DFT results

## adatom of H on free-standing monolayer WS2 (2H) under 4% biaxial tension
HSE06 results
most stable charge state for EF at midgap: 1 e
maximum stable charge state: 1 e
lowest accessible stable charge state q: 0.00 e

## substitutional O on the Se site in freestanding InSe monolayer
dielectric-dependent range-separated hybrid r²SCAN results
most stable charge state for EF at midgap: 0.00 e
sole thermodynamically stable charge: 0.00 e

## an adatom of Cr on free-standing monolayer 2H-MoS2
HSE06 results
most stable charge state for EF at midgap: 1 e
maximum stable charge state: 1 e
lowest accessible stable charge state q: 0.00 e

## W_Se in free-standing monolayer 2H-WSe2 under 4% biaxial tensile strain
HSE06 results
remark: a charge is only barely stable
most stable charge state for EF at midgap: 0.00 e
maximum stable charge state: 1 e
lowest accessible stable charge state q: -1 e

## a vacancy of Zr in free-standing monolayer 1T-ZrS2
r²SCAN+rVV10 results
most stable charge state for EF at midgap: 0.00 e

## substitutional Ga on the S site in freestanding GaS monolayer
r²SCAN+rVV10 results
most stable charge state for EF at midgap: 0.00 e

## silicon vacancy in free-standing single-layer WSi2N4
dielectric-dependent range-separated hybrid r²SCAN results
remark: a further charge may be stable
most stable charge state for EF at midgap: -2 e
maximum stable charge state: 0.00 e
lowest accessible stable charge state q: -2 e

## Ti on Mo's site beside a vacancy of Se in free-standing monolayer 2H-MoSe2
rev-vdW-DF2 results
most stable charge state for EF at midgap: -1 e

## titanium atom replacing sulfur in a free-standing 1T-SnS2 monolayer
rev-vdW-DF2 results
remark: a further charge may be stable
most stable charge state for EF at midgap: 1 e

## Ta_W in free-standing monolayer 2H-WTe2
rev-vdW-DF2 results
most stable charge state for EF at midgap: -1 e

## O2_Se in free-standing monolayer 1T-ZrSe2
HSE06 results
most stable charge state for EF at midgap: 0.00 e
maximum stable charge state: 0.00 e
lowest accessible stable charge state q: -2 e

## Ta_Mo–V_Te complex in free-standing monolayer 2H-MoTe2
HSE06 results
most stable charge state for EF at midgap: -1 e
maximum stable charge state: 0.00 e
lowest accessible stable charge state q: -1 e

## Au adatom on the Se side of free-standing monolayer Janus 2H-WSSe
r²SCAN+rVV10 results
most stable charge state for EF at midgap: 0.00 e

## Zn on B's site beside a vacancy of N in free-standing monolayer h-BN
r²SCAN+rVV10 results
most stable charge state for EF at midgap: 0.00 e

## substitutional In on the Bi site in freestanding BiOCl monolayer
HSE06 results
most stable charge state for EF at midgap: 0.00 e
maximum stable charge state: 2 e
lowest accessible stable charge state q: -2 e

## Cl on Sb's site in free-standing monolayer antimonene (buckled honeycomb)
HSE06 results
most stable charge state for EF at midgap: 0.00 e
maximum stable charge state: 0.00 e
lowest accessible stable charge state q: -1 e

## single gold atom adsorbed on a suspended GaTe monolayer
r²SCAN+rVV10 results
most stable charge state for EF at midgap: 0.00 e

## OH on an outer site of N in free-standing monolayer MoSi2N4
r²SCAN+rVV10 results
most stable charge state for EF at midgap: 0.00 e

## an adatom of Au on free-standing monolayer GeS (puckered)
dielectric-dependent range-separated hybrid r²SCAN results
most stable charge state for EF at midgap: 0.00 e
maximum stable charge state: 1 e
lowest accessible stable charge state q: -1 e

## Ti on Se's site in free-standing monolayer 1T-PtSe2
r²SCAN+rVV10 results
most stable charge state for EF at midgap: 0.00 e

## Cl_P in single-layer phosphorene without substrate
HSE06 results
most stable charge state for EF at midgap: 0.00 e
sole thermodynamically stable charge: 0.00 e

## substitutional S on the Se site in freestanding GaSe monolayer
rev-vdW-DF2 results
most stable charge state for EF at midgap: 0.00 e

## antimony atom replacing tin in a free-standing 1T-SnSe2 monolayer
r²SCAN+rVV10 results
most stable charge state for EF at midgap: 0.00 e

## vacancy of Se in free-standing monolayer PdSe2 (pentagonal)
dielectric-dependent range-separated hybrid r²SCAN results
remark: a charge is only barely stable
most stable charge state for EF at midgap: 0.00 e
maximum stable charge state: 1 e
lowest accessible stable charge state q: -2 e